Simulation summary

Task: estimate the HSE06 result for VCuK2S4 in #70.
Answer: calculated min. direct gap 2.512 eV

Q: What does r²SCAN give for a Zn2Au3Ti(110) slab in #123 (8.6 Å thick film)?
A: The mean nearest-neighbour distance is 2.692 Å, the slab thickness between the outermost nuclei is 6.667 Å and the minimum nearest-neighbour distance is 2.645 Å.

Q: What does mBEEF give for GaAl2Fe9 in #164?
A: The electronic density of states near the Fermi level (within about 0.4 eV) is 0.464 states/eV per atom, the near-E_F spin polarization is -47.77 % and the maximum site-projected spin moment is 2.496 μ_B.

Q: What does LDA give for an Ir substitutional on Mg (IrMg) in wurtzite MgSe (with 2.78% iridium)?
A: The total magnetization of the cell is 3 μ_B and the maximum site-projected spin moment is 1.786 μ_B.

Q: What does r²SCAN give for a Se substitutional on I (SeI) (site 1 of 4) in AlTlI4 in #14 (site fraction 1/16)?
A: The total magnetization of the cell is 1 μ_B and the maximum site-projected spin moment is 0.378 μ_B.

Task: estimate the GGA-PBEsol result for a Sn substitutional on In (SnIn) (site 5 of 5) in ordered In0.875Ga0.125Te in #5 (site fraction 1/14).
Answer: energy of substitution 0.58 eV

Task: estimate the DSH result for ordered CdHf0.5Ti0.5O3 in #146.
Answer: calculated band gap 5.40 eV

Q: What does GGA-PBEsol give for LaYScAlO6 in R3?
A: The bulk modulus K is 154 GPa.

Task: estimate the HSE06 result for ordered SrCuSc0.25Al0.75N in #107.
Answer: electronic density of states near the Fermi level (within about 0.4 eV) 0.189 states/eV per atom and alloy formation enthalpy from the P4/nmm parent compounds SrCuAlN and SrCuScN 3.784 meV atom⁻¹

Q: What does MACE-MPA-0 (machine-learned potential) give for a neutral Yb vacancy in YbAgO2 in R-3m (28-atom cell, from the pure elements)?
A: The formation energy E_f is 9.89 eV.

Q: What does LDA give for neutral interstitial N (N_{i}) in rock-salt ScN (periodic cell with 32 atoms) (remark: doubtful: a missing or small moment may come from starting with too little spin, or none)?
A: The electronic density of states near the Fermi level (within about 0.4 eV) is 0.162 states/eV per atom.

Q: What does GGA-PBEsol give for a sheet of WMo2S5Te in Cm (3 layers) (remark: doubtful: the gap is so narrow that the bands may be crossed or inverted)?
A: The calculated band gap is 0.14 eV.

Q: What does SevenNet-0 (machine-learned potential) give for Ag3MnS4 in #121?
A: The softest optical mode frequency at q = 0 (negative if unstable) is 46.17 1/cm.

Task: estimate the GAM result for a neutral Ti vacancy (VTi) (site 3 of 3) in Ti2ZrN3 in #164 (periodic cell with 48 atoms).
Answer: electronic density of states near the Fermi level (within about 0.4 eV) 0.377 states/eV per atom

Task: estimate the DD-r2SCANH result for BiLaNa2Te4 in #10.
Answer: calculated maximum bandgap in the neighbourhood of the Fermi energy 2.084 eV and calculated occupied-unoccupied gap 2.084 eV

Task: estimate the r2SCAN+rVV10 result for a two-dimensional (2D) nanosheet of WTe2 in #187 (3-layer) (remark: doubtful).
Answer: ionization energy 4.89 eV

Q: What does HSE06 give for CdYb2S4 in #141?
A: The electronic density of states near the Fermi level (within about 0.4 eV) is 0.544 states/eV per atom.

Task: estimate the r²SCAN result for neutral Al on the C site (AlC) in AlTi8C4 in #12 (periodic cell with 26 atoms).
Answer: average outward displacement of the defect's nearest neighbors 0.282 Å and largest host-atom relaxation distance 0.687 Å

Task: estimate the PBE0-1/3 result for Al6GaP4As3 in #44.
Answer: calculated maximum bandgap in the neighbourhood of the Fermi energy 2.934 eV and calculated occupied-unoccupied gap 2.934 eV

Q: What does MACE-MPA-0 (machine-learned potential) give for ZrTi3Mn2 in P4/mmm?
A: The VRH shear modulus G is 44.80 GPa, the VRH Young's modulus is 120.1 GPa, the elastic constant C11 is 236.4 GPa, the elastic constant C12 is 83.28 GPa, the elastic constant C13 is 85.93 GPa and the elastic constant C33 is 160.9 GPa.

Task: estimate the BEEF-vdW result for SrCa8Pd6 in R-3.
Answer: electronic density of states near the Fermi level (within about 0.4 eV) 0.463 states/eV per atom

Q: What does HSE06 give for the (010) surface of CdHg2S2Se in Cmc21 (3.6 Å film)?
A: The surface formation energy is 0.15 J/m².

Task: estimate the GGA-PBEsol result for SrHfPt in P4/nmm.
Answer: electronic density of states near the Fermi level (within about 0.2 eV) 0.866 states/eV per atom, VRH shear modulus G 26.25 GPa, VRH Young's modulus 68.84 GPa, elastic constant C11 124.7 GPa, elastic constant C12 42.63 GPa and elastic constant C13 41.76 GPa

Q: What does HSE06 give for a CoIrTa4(101) slab in #124 (3.9 Å thick film)?
A: The work function φ is 4.22 eV.